Formula  Case  Method  Remark  Result
clean Ge(111)-(2×2) adatom reconstruction  reaction SiH3Cl(g) → SiH3* + Cl* (dissociative adsorption; SiH3 goes to the Ge rest atom and Cl to the Ge adatom) at an adatom and the nearest rest atom (bare Ge and bare Ge), 1.66 nm² cell  HSE06-D3(BJ)//r2SCAN+rVV10  not checked against measurements  pre-reaction adsorption energy, negative when bound -0.47 eV; reaction energy relative to the separated reactants -1.23 eV
otherwise uncovered (110) surface of AlAs  reaction AsH2C(CH3)3(g) + CH3* → AsHC(CH3)3* + CH4(g) (exchange with a surface group; the molecule's H atom bonds to the surface group's C atom, and the rest of the molecule stays on the surface) at a surface Al atom, a neighbouring As bears H, 1.36 nm² cell  ωB97M-V//r2SCAN+rVV10  not checked against measurements  pre-reaction adsorption energy, negative when bound -1.34 eV; overall reaction energy, from separated reactants to separated products -0.72 eV; ΔE_rxn from the separated reactants to the separated products, at the most favourable site found -0.68 eV; energy of reaction from isolated reactants to adsorbed products, before any product desorbs -1.03 eV; desorption energy of the gaseous product 0.31 eV
hydroxylated bixbyite In2O3(111), with 3.4 bridging OH per nm²  reaction O-InMe2* + H2O2 → O-InMe(OMe)* + H2O (oxidant's insertion; following O-H* + InMe3 → O-InMe2* + CH4; the grafted In is bonded to one O and one OH of the surface), 1.78 nm² cell  rev-vdW-DF2//r2SCAN+rVV10  not checked against measurements  pre-reaction adsorption energy, negative when bound -1.30 eV; ΔE_rxn from the separated reactants to the separated products, at the most favourable site found -3.19 eV
chlorinated rutile TiO2(110) (2.6 terminal Cl/nm², 2.6 bridging Cl/nm²)  etch step *TiCl + HF(g) → *TiCl-F + H (on 1 O) (HF splitting its H-F bond), 1.15 nm² cell  rev-vdW-DF2//r2SCAN+rVV10  not checked against measurements; includes the strain of a crowded layer; sensitive to the slab's thickness  binding energy of the reactant on the surface before reaction (negative if bound) -0.80 eV
chlorine-covered (111) surface of silicon  reaction PH3(g) + Cl* → PH2* + HCl(g) (exchange with a surface group; the two bonds swap partners) at a surface Si atom, 1.15 nm² cell  HSE06-D3(BJ)//r2SCAN+rVV10  not checked against measurements  reactant Ead (negative for exothermic adsorption) -0.18 eV; energy of the separated products relative to the separated reactants 0.35 eV
InAs(110) surface without adsorbates  reaction H2O → OH* + H* (dissociative adsorption), 1.57 nm² cell  r2SCAN+rVV10  not checked against measurements  pre-reaction adsorption energy, negative when bound -0.88 eV; reaction energy relative to the separated reactants 0.20 eV; energy change from the separated reactants to the product, at the best site located -0.15 eV
Ge(001)-(2×1):H surface, apart from the reacting sites  reaction SbH3(g) → SbH2* + H* (dissociative adsorption; SbH2 goes to the Sn atom and H to the Ge atom) at the two atoms of one dimer (bare Ge and bare Sn), 2.56 nm² cell  HSE06-D3(BJ)//r2SCAN+rVV10  not checked against measurements  pre-reaction adsorption energy, negative when bound -1.00 eV; energy change from the separated reactants to the product, at the best site located -2.05 eV
clean InP(001)-2×4 with mixed dimers  reaction As(CH3)3(g) → As(CH3)2* + CH3* (dissociative adsorption; As(CH3)2 goes to the P atom and CH3 to the In atom) at the two atoms of one dimer (bare In and bare P), 2.77 nm² cell  r2SCAN+rVV10  not checked against measurements  reactant Ead (negative for exothermic adsorption) -0.91 eV; reaction energy relative to the separated reactants -0.91 eV
(110) surface of ZnF2 with one extra ZnF2 unit  ligand transfer F* + Al(CH3)3 → CH3* + AlF(CH3)2, which hands CH3 to the added Zn atom (originally bonded to 5 F), 1.65 nm² cell  RPBE//r2SCAN+rVV10  not checked against measurements  binding energy of the reactant on the surface before reaction (negative if bound) -1.23 eV
amorphous Si3N4 with 4.3 NH2 and 4.3 NH per nm²  reaction N-H* + SiH3(NiPr2) → N-SiH3* + HNiPr2 (first ligand exchange), 1.16 nm² cell  HSE06-D3(BJ)//r2SCAN+rVV10  not checked against measurements; one patch of a glass that a learned potential made  reactant Ead (negative for exothermic adsorption) -0.83 eV
bare rutile-phase SnO2(110) slab  ligand transfer O* + TiF4 → O-TiF3* + F*, which hands F to a top Sn atom (originally bonded to 5 O), 1.29 nm² cell  RPBE//r2SCAN+rVV10  not checked against measurements; sensitive to the slab's thickness  binding energy of the reactant on the surface before reaction (negative if bound) -0.87 eV; reaction energy from the separated reactants to the product -0.66 eV
H/Si0.5Ge0.5(100)-(2×1) at a coverage of one H on each dimer atom  etch step (*Ge)(*Si)(*SiH)GeH + HF(g) → (*Ge)(*Si)GeHF + *SiH2 (HF breaking the Ge-Si dimer bond), at the Ge that starts bonded to H at 1.54, Si at 2.40, Si at 2.46 and Ge at 2.44 Å, whose 2.46 Å bond breaks, 1.22 nm² cell  rev-vdW-DF2//r2SCAN+rVV10  not checked against measurements; one random arrangement of the alloy  initial-state adsorption energy Ead (negative for binding) -0.20 eV; reaction energy from separated reactants to product -0.43 eV
InF3(01-12) surface  ligand transfer F* + HBr → Br* + HF, which hands Br to a top In atom (originally bonded to 6 F), 1.17 nm² cell  HSE06-D3(BJ)//r2SCAN+rVV10  not checked against measurements  binding energy of the reactant on the surface before reaction (negative if bound) -0.33 eV; net reaction energy including product desorption, relative to the separated reactants -0.66 eV; energy of reaction from the isolated reactants to the adsorbed products, without desorption -1.18 eV; product desorption energy 0.52 eV
otherwise uncovered (110) surface of AlSb  reaction H2(g) + Cl* → H* + HCl(g) (exchange with a surface group; the molecule's H atom bonds to the surface group's Cl atom, and the rest of the molecule stays on the surface) at a surface Al atom, a neighbouring Sb bears H, 1.61 nm² cell  ωB97M-V//r2SCAN+rVV10  not checked against measurements; that state lies past the path's highest saddle  pre-reaction adsorption energy, negative when bound -0.16 eV
silanol-terminated SiO2(101) in the α-cristobalite structure, αOH = 4.9 OH/nm² (single silanols only)  reaction O-AlH2(NEtMe2)* + O3 → O-AlH(NEtMe2)(OOOH)* (oxidant's insertion; following O-H* + AlH3(NEtMe2) → O-AlH2(NEtMe2)* + H2; the grafted Al is bonded to one O of the surface), 1.63 nm² cell  r2SCAN+rVV10  not checked against measurements  pre-reaction adsorption energy, negative when bound -0.38 eV; reaction energy relative to the separated reactants -4.21 eV; energy change from the separated reactants to the product, at the best site located -4.37 eV
diamond(100)-(2×1):H, one H on each dimer atom  etch step (*C)2(*CH)CH + OH(g) → (*C)2(*CH)C• + H2O(g) (OH• taking H), 1.01 nm² cell  RPBE//r2SCAN+rVV10  not checked against measurements  binding energy of the reactant on the surface before reaction (negative if bound) -0.31 eV; net reaction energy including product desorption, relative to the separated reactants -0.78 eV; energy of reaction from the isolated reactants to the adsorbed products, without desorption -0.88 eV; product desorption energy 0.10 eV
GaSb(110) clean surface  reaction H2O(g) → OH* + H* (dissociative adsorption; OH goes to the Ga atom and H to the Sb atom) at two bonded surface atoms (bare Ga and bare Sb), 1.58 nm² cell  RPBE//r2SCAN+rVV10  not checked against measurements  pre-reaction adsorption energy, negative when bound -0.34 eV; reaction energy relative to the separated reactants 0.44 eV
(110) face of GaAs with no preadsorbed species  etch step *Ga + *AsH2 + HCl(g) → *Ga-Cl + AsH3(g) (HCl turning AsH2 into AsH3; once the site has reacted with 2 HCl), 1.35 nm² cell  r2SCAN+rVV10  not checked against measurements  initial-state adsorption energy Ead (negative for binding) -0.53 eV; energy of the separated products relative to the separated reactants 0.66 eV; overall reaction energy at the best site identified (reactants and products both separated) -0.56 eV; ΔE_rxn from isolated reactants to adsorbed products (before desorption) -0.20 eV
bare MgO(100)  reaction NH3 → NH2* + H* (dissociative adsorption), 1.41 nm² cell  ωB97M-V//r2SCAN+rVV10  not checked against measurements  pre-reaction adsorption energy, negative when bound -0.64 eV
F-terminated α-Al2O3(0001) (10.2 F/nm²)  ligand transfer F* + GeCl4 → Cl* + GeFCl3, which hands Cl to a top Al atom (originally bonded to 2 O and 2 F), 1.37 nm² cell  RPBE//r2SCAN+rVV10  not checked against measurements; the starting site has a lower form  binding energy of the reactant on the surface before reaction (negative if bound) 0.55 eV; net reaction energy including product desorption, relative to the separated reactants 0.35 eV; energy of reaction from the isolated reactants to the adsorbed products, without desorption 0.77 eV; product desorption energy -0.42 eV
amorphous HfO2 with 6.7 F per nm²  ligand transfer F* + B(CH3)3 → CH3* + BF(CH3)2, which hands CH3 to a top Hf atom (originally bonded to 5 F and 1 O), 1.19 nm² cell  RPBE//r2SCAN+rVV10  not checked against measurements; one patch of a glass that a learned potential made; the surface is metastable, as it has a lower form  binding energy of the reactant on the surface before reaction (negative if bound) 0.60 eV; net reaction energy including product desorption, relative to the separated reactants 0.76 eV; energy of reaction from the isolated reactants to the adsorbed products, without desorption 0.91 eV; product desorption energy -0.14 eV
bare β-Ga2O3(010)  etch step COF2(g) → COF (on 1 Ga and 1 O) + F (on 2 Ga), with the surface's Ga-O parted (COF2 breaking its C-F bond), 1.37 nm² cell  RPBE//r2SCAN+rVV10  not checked against measurements; the surface is metastable, as it has a lower form  initial-state adsorption energy Ead (negative for binding) 0.02 eV; reaction energy from separated reactants to product -2.53 eV
bare bixbyite Y2O3(111)  ligand transfer O* + NbCl5 → O-NbCl4* + Cl*, which hands Cl to a top Y atom (originally bonded to 5 O), 1.94 nm² cell  rev-vdW-DF2//r2SCAN+rVV10  not checked against measurements  binding energy of the reactant on the surface before reaction (negative if bound) -3.64 eV
GaN(10-10) clean surface  reaction Ga(CH3)3(g) → Ga(CH3)2* + CH3* (dissociative adsorption; Ga(CH3)2 goes to the N atom and CH3 to the Ga atom) at two top atoms that face each other across a trough (bare Ga and bare N), 1.32 nm² cell  HSE06-D3(BJ)//r2SCAN+rVV10  not checked against measurements  pre-reaction adsorption energy, negative when bound -1.79 eV; reaction energy relative to the separated reactants -2.12 eV